Simulation summary

FeGeOSe in Pca2_1 / r2SCAN meta-GGA / Neel temperature: 199 K / mean field temperature: 388 K
Sr3YCr2O8 in P1 / r2SCAN meta-GGA / Neel temperature: 63 K / mean field temperature: 179 K / Curie Weiss temperature: -142 K / magnon bandwidth: 53 meV / fastest magnon speed: 20 km/s / slowest magnon speed: 2.5 km/s
Mg2CrTa2O8 in P-1 / r2SCAN meta-GGA / Neel temperature: 12 K / mean field temperature: 143 K / Curie Weiss temperature: -149 K / magnon bandwidth: 15 meV / fastest magnon speed: 5.9 km/s / slowest magnon speed: 0.10 km/s
Mg2MnO3 in Immm / r2SCAN meta-GGA / Neel temperature: 102 K / mean field temperature: 243 K / Curie Weiss temperature: -242 K / magnon bandwidth: 26 meV / fastest magnon speed: 12 km/s
Zr2MnAl3 in P6_3/mmc / r2SCAN meta-GGA / Neel temperature: 104 K / mean field temperature: 304 K / Curie Weiss temperature: -613 K / magnon bandwidth: 96 meV / fastest magnon speed: 44 km/s / slowest magnon speed: 15 km/s
Zr2MnIr in P4/mmm / r2SCAN meta-GGA (remark: With all its spins parallel, the crystal lies 4.1 meV per spin above this order in r2SCAN, which is far less than in the model. So its spins don't follow the model, and none of these values can be relied on) / Neel temperature: 1130 K / mean field temperature: 1500 K / Curie Weiss temperature: 1250 K / magnon bandwidth: 556 meV / fastest magnon speed: 52 km/s / slowest magnon speed: 39 km/s
NaEuAsS4 in Ama2 / r2SCAN+U / Neel temperature: 1.8 K / mean field temperature: 2.4 K / Curie Weiss temperature: -0.76 K / magnon bandwidth: 0.25 meV / fastest magnon speed: 0.091 km/s / slowest magnon speed: 0.06 km/s
Nb6FeAl in Pm-3 / r2SCAN meta-GGA / Neel temperature: 203 K / mean field temperature: 300 K / Curie Weiss temperature: -467 K
LaMnCuC in P4/nmm / r2SCAN meta-GGA (remark: The state that began with all its spins parallel has moments of quite other sizes, and lies 27 meV per spin above this order in r2SCAN, which is far less than in the model. So its spins don't follow the model, and none of these values can be relied on) / Neel temperature: 248 K / mean field temperature: 664 K / Curie Weiss temperature: -236 K / magnon bandwidth: 275 meV / fastest magnon speed: 26 km/s / slowest magnon speed: 21 km/s
ScMn4Al8 in I4/mmm / r2SCAN meta-GGA (remark: With all its spins parallel, the crystal lies 22 meV per spin above this order in r2SCAN, which is far less than in the model. So its spins don't follow the model, and none of these values can be relied on) / Neel temperature: 764 K / slowest magnon speed: 56 km/s
Y5Fe2Te2 in Cmcm / r2SCAN meta-GGA / Neel temperature: 321 K / mean field temperature: 767 K / Curie Weiss temperature: 617 K / magnon bandwidth: 469 meV / fastest magnon speed: 21 km/s / slowest magnon speed: 16 km/s
VRh2Pd in P4/mmm / r2SCAN meta-GGA / Neel temperature: 210 K / Curie Weiss temperature: 198 K / magnon bandwidth: 244 meV